Calculated properties

We ran r2SCAN on monoclinic (P21/c) Hf0.5Zr0.5O2 with Y on 3.12% of the cation sites, Sc on 3.12% of the cation sites and compensating vacancies on 1.56% of the O sites (stress-free, one quasi-random Hf15Zr15YScO63 cell) and found that its orientationally averaged static dielectric constant, clamped cell is 18.6, its ε_min^S (static, smallest principal value) is 15.6, its intermediate principal component of the static permittivity tensor (clamped) is 19.4 and its maximum principal static dielectric constant, strain-clamped is 20.8.

We ran r2SCAN+rVV10 on polar orthorhombic ZrO₂ (space group 29) with cation-site La at 6.25% and compensating O vacancies on 1.56% of the O sublattice (stress-free, one quasi-random Zr30La2O63 cell) and found that its orientationally averaged static dielectric constant, clamped cell is 26.2, its static dielectric constant along the long a axis at fixed strain is 22.4, its κ along b (static, fixed strain) is 27.2 and its static k value along the polar c axis at fixed strain is 29.0.

We ran PBEsol on anatase TiO2 with 2 Ga for Ti and 1 Mo for Ti in 16 formula units (lowest arrangement found, stress-free, space group P-4m2, the ideal anatase cell's axes a ≤ b, single domain at 0 K and fixed strain) (remark: the same calculation in r2SCAN+rVV10 missed its lab check) and found that its isotropic average of the static dielectric tensor is 42.8, its static relative permittivity along the a axis is 51.5, its static permittivity ε_b is 51.5 and its static relative permittivity along the c axis is 25.4.

We ran LDA on tetragonal (P42/nmc) Hf₀.₇₅Zr₀.₂₅O₂:Ba with Ba at a cation-site fraction of 3.12% and compensating V_O at an O-site fraction of 1.56% (stress-free, one quasi-random Hf23Zr8BaO63 cell) (remark: the same calculation in r2SCAN+rVV10 missed its lab check; the tetragonal cell is distorted, and is tetragonal only on average) and found that its orientationally averaged static dielectric constant, clamped cell is 35.1, its ε_min^S (static, smallest principal value) is 29.4, its intermediate principal component of the static permittivity tensor (clamped) is 30.4 and its maximum principal static dielectric constant, strain-clamped is 45.5.

We ran r2SCAN on polar orthorhombic (Pca21) HfO2 with Y on 12.5% of the cation sites, Si on 6.25% of the cation sites and compensating vacancies on 3.12% of the O sites (stress-free, one quasi-random Hf26Y4Si2O62 cell) (remark: the polar phase is strongly distorted) and found that its orientationally averaged static dielectric constant, clamped cell is 30.9, its static dielectric constant along the long a axis at fixed strain is 20.2, its κ along b (static, fixed strain) is 27.3 and its static k value along the polar c axis at fixed strain is 45.2.

When tetragonal (P42/nmc) HfO₂:Be with Be at a cation-site fraction of 3.12% and compensating V_O at an O-site fraction of 1.56% (clamped to the polar phase's (001) plane at 0% biaxial strain, in its own lowest orientation, one quasi-random Hf31BeO63 cell) is calculated with LDA (remark: the same calculation in r2SCAN+rVV10 missed its lab check; the tetragonal cell is distorted, and is tetragonal only on average), the orientationally averaged static dielectric constant, clamped cell is 32.3, the clamped static out-of-plane κ for a fourfold axis lying in the film plane is 34.3, the ε_min^S (static, smallest principal value) is 19.9, the intermediate principal component of the static permittivity tensor (clamped) is 34.3 and the maximum principal static dielectric constant, strain-clamped is 42.7.

When tetragonal (P42/nmc) Hf0.5Zr0.5O2 with Gd on 12.5% of the cation sites and Nb on 12.5% of the cation sites (stress-free, one quasi-random Hf12Zr12Gd4Nb4O64 cell) is calculated with LDA (remark: the same calculation in r2SCAN+rVV10 missed its lab check), the orientationally averaged static dielectric constant, clamped cell is 35.2, the ε_min^S (static, smallest principal value) is 24.6, the intermediate principal component of the static permittivity tensor (clamped) is 38.8 and the maximum principal static dielectric constant, strain-clamped is 42.1.

When SrTiO₃ (perovskite, 8 f.u.) with Ga-for-Ti substitution (×2) and O vacancy (×1) (lowest arrangement found, stress-free, space group Pmm2, pseudocubic axes a ≤ b ≤ c, single domain at 0 K and fixed strain) is calculated with LDA (remark: the same calculation in r2SCAN+rVV10 missed its lab check; functionals disagree over twofold along one direction; the cell is polar, so this may be a frozen ferroelectric's response; omits the quantum motion that keeps real SrTiO3 non-polar), the isotropic average of the static dielectric tensor is 131, the static relative permittivity along the a axis is 86.5, the static permittivity ε_b is 91.6 and the static relative permittivity along the c axis is 215.